Computed values

According to r2SCAN meta-GGA, C18H20O [P-1] has a r2SCAN band gap without spin-orbit coupling of 3.07 eV. At the r2SCAN+rVV10 level, C<sub>4</sub>H<sub>8</sub>AgNO<sub>4</sub>S<sub>2</sub> [P2<sub>1</sub>/c, no. 14] shows an electron DOS mass m<sub>de</sub> of 11 m0, a conduction-band effective DOS at room temperature of 9e+20 per cm³, an energy distance from the lowest conduction band to the next of 0.00 eV, a hole effective mass m<sub>p</sub>* of 4.2 m0, a valence band DOS mass of 4.8 m0 and an effective density of states for holes at room temperature of 2.7e+20 per cm³. According to r2SCAN meta-GGA, Sc<sub>3</sub>NiZn<sub>2</sub> [P4/mmm, no. 123] has a shear modulus G of 47.2 GPa, a Young's modulus E of 121 GPa, a Poisson's ratio of 0.28, a crystal density of 5.14 g/cm³, a bulk modulus of elasticity of 91.5 GPa and a universal elastic anisotropy index of 0.66. According to r2SCAN+U, BaCaCrF<sub>7</sub> [P2<sub>1</sub>/c, no. 14] has a local magnetic moment on Cr of 2.39 μ_B. At the r2SCAN meta-GGA level, Sr<sub>3</sub>Rh<sub>2</sub>Zn<sub>2</sub> [Pbcm, no. 57] shows an avg. Bader vol. (Sr) of 21.2 Å^3, an avg. Bader vol. (Rh) of 29.6 Å^3 and an avg. Bader vol. (Zn) of 25.1 Å^3. According to r2SCAN+rVV10, the 189Os Mössbauer spectrum of HgOsO<sub>4</sub> [C2/c, no. 15] has an Os isomer shift relative to a ¹⁸⁹Ir source of -3.17 mm/s. At the r2SCAN+rVV10 level, Ba<sub>2</sub>YGaS<sub>5</sub> [P-1, no. 2] shows an elastic modulus c<sub>11</sub> of 70.2 GPa, an elastic modulus c<sub>12</sub> of 29.4 GPa, an elastic modulus c<sub>13</sub> of 26.8 GPa, an elastic modulus c<sub>22</sub> of 88.4 GPa, an elastic modulus c<sub>23</sub> of 24.8 GPa and an elastic modulus c<sub>33</sub> of 70.5 GPa. At the r2SCAN meta-GGA level, SrAl3 [P63/mmc] shows a σ<sub>abs</sub>/V for a small spherical nanoparticle in water at λ = 400–700 nm of 13 μm²/μm³ and a σ<sub>abs</sub>/V for a small spherical nanoparticle in water at λ = 700–1350 nm of 3.6 μm²/μm³. At the r2SCAN meta-GGA level, MgHf<sub>2</sub>TiN<sub>4</sub> [Imma, no. 74] shows an avg. Bader vol. (Mg) of 4.6 Å^3, an avg. Bader vol. (Hf) of 10.5 Å^3, an avg. Bader vol. (Ti) of 8.4 Å^3 and an avg. Bader vol. (N) of 13.1 Å^3. At the r2SCAN meta-GGA level, CsK2Ga9 [I-4m2] shows a formation energy relative to the convex hull of 10 meV atom⁻¹, a cohesive energy E<sub>c</sub> of 2.55 eV atom⁻¹ and a crystal density of 4.73 g/cm³. According to r2SCAN+rVV10, (HCl)2(Br2) [P-1] has a formation energy relative to the convex hull of 22 meV atom⁻¹, a cohesive energy E<sub>c</sub> of 2.11 eV atom⁻¹ and a crystal density of 2.82 g/cm³. According to r2SCAN meta-GGA, La<sub>2</sub>ZnGe<sub>2</sub> [C2/m, no. 12] has a magnetisation μ<sub>0M</sub> of 0.046 T and a Fermi-level spin polarization of -23 %. At the r2SCAN meta-GGA level, Y<sub>3</sub>Mg<sub>2</sub>TiS<sub>8</sub> [R-3m, no. 166] shows an elastic modulus c<sub>11</sub> of 110 GPa, an elastic modulus c<sub>12</sub> of 54.9 GPa, an elastic modulus c<sub>13</sub> of 44.5 GPa, an elastic modulus c<sub>33</sub> of 113 GPa, an elastic modulus c<sub>44</sub> of 24.8 GPa and an elastic modulus c<sub>14</sub> of 6.5 GPa. At the r2SCAN shifted to the HSE06 gap level, KHfF5 [Immm] shows a n<sub>a</sub>(589 nm) of 1.36, an index of refraction for b-polarized light (589 nm) of 1.39 and a refractive index along the c axis at 589 nm of 1.40. At the r2SCAN+rVV10 level, Ba<sub>2</sub>CePaP<sub>4</sub> [P2/m, no. 10] shows an average Ba Bader charge of 1.31 e, an average Ce Bader charge of 1.70 e, an average Pa Bader charge of 2.01 e and an average P Bader charge of -1.58 e. At the r2SCAN meta-GGA level, Na<sub>2</sub>GdIO<sub>6</sub> [P2<sub>1</sub>/c, no. 14] shows a formation energy relative to the convex hull of 0.0 meV atom⁻¹, a cohesive energy E<sub>c</sub> of 4.25 eV atom⁻¹, a crystal density of 5.50 g/cm³ and an E<sub>form</sub> (SOC) of -1.792 eV atom⁻¹. At the HSE06 hybrid DFT level, CsPbAsO<sub>4</sub> [P2<sub>1</sub>/m, no. 11] shows a calculated lowest direct bandgap of 4.78 eV, a calculated E<sub>g</sub> (with SOC) of 4.51 eV and a calculated minimum direct band gap with spin-orbit coupling of 4.56 eV. According to r2SCAN meta-GGA, Ti<sub>2</sub>C [P-3m1, no. 164] has an ε″ (interband, 3 eV) of 14 and an ε″ (interband, 5 eV) of 7.4. According to r2SCAN meta-GGA, BaSrZr2O6 [P4/mmm] has an average Ba Bader charge of 1.57 e, an average Sr Bader charge of 1.65 e, an average Zr Bader charge of 2.65 e and an average O Bader charge of -1.42 e. According to r2SCAN+U, BaMgNiF<sub>6</sub> [P-31c, no. 163] has a Curie–Weiss temperature of -0.55 K. According to r2SCAN meta-GGA, La<sub>2</sub>Rh<sub>3</sub> [Cmce, no. 64] has an interband ε<sub>2</sub> averaged over 800–2500 nm of 39. At the r2SCAN meta-GGA level, La4IrPt2 [C2/m] shows a formation energy of -0.96 eV atom⁻¹. According to r2SCAN meta-GGA, Y<sub>2</sub>CuGe<sub>3</sub> [Pmm2, no. 25] has a reflectance (λ = 450 nm) of 48 %, a reflectance (λ = 550 nm) of 52 %, a reflectance (λ = 633 nm) of 56 % and a reflectance (λ = 650 nm) of 55 %. According to r2SCAN meta-GGA, Ni<sub>2</sub>RhZn<sub>3</sub> [Cmmm, no. 65] has an avg. Bader vol. (Ni) of 12.1 Å^3, an avg. Bader vol. (Rh) of 16.1 Å^3 and an avg. Bader vol. (Zn) of 10.9 Å^3. At the r2SCAN meta-GGA level, MgNiCuZn [F-43m, no. 216] shows an average volume per atom of 13.0 Å3/atom. According to r2SCAN meta-GGA, ZrCoNiIn [F-43m, no. 216] has a Zr-4d N(E<sub>F</sub>) per eV per Zr atom of 0.36, a Co-3d N(E<sub>F</sub>) per eV per Co atom of 0.091, a Ni-3d N(E<sub>F</sub>) per eV per Ni atom of 0.19, an In-5s N(E<sub>F</sub>) per eV per In atom of 0.006 and an In-5p N(E<sub>F</sub>) per eV per In atom of 0.13. At the r2SCAN meta-GGA level, Pu<sub>2</sub>Zn<sub>17</sub> [R-3m, no. 166] shows a shortest Zn–Zn distance of 2.54 Å and a minimum Pu–Zn interatomic distance of 3.09 Å. At the r2SCAN+rVV10 level, C<sub>20</sub>H<sub>26</sub>CoF<sub>8</sub>N<sub>4</sub>O<sub>10</sub> [P-1, no. 2] shows an elastic modulus c<sub>45</sub> of -0.3 GPa, an elastic modulus c<sub>46</sub> of -1.1 GPa and an elastic modulus c<sub>56</sub> of 1.4 GPa. Experimentally, Nb2O5 (phase not stated) has a band gap of 3.4 eV (approximate). At the GW (G₀W₀@r2SCAN) level, M-Nb<sub>2</sub>O<sub>5</sub> shows a calculated band gap of 3.21 eV. According to r2SCAN+rVV10, Rb4AuI2Br [P2/m] has a bromine electric field gradient (V<sub>zz</sub>) of -1.32 ×10²¹ V/m², an EFG asymmetry parameter η at the Br site of 0.02, a Br quadrupolar coupling magnitude of 9.82 MHz and a highest-frequency Br NQR line of 4.91 MHz. At the r2SCAN+rVV10 level, Rb<sub>4</sub>Ce<sub>3</sub>YSe<sub>8</sub> [R-3m, no. 166] shows a calculated band gap of 0.95 eV. According to r2SCAN+rVV10, CuInPoSe [I2<sub>1</sub>2<sub>1</sub>2<sub>1</sub>, no. 24] has a DOS(E<sub>F</sub>) (with SOC) of 0.00 per eV per atom.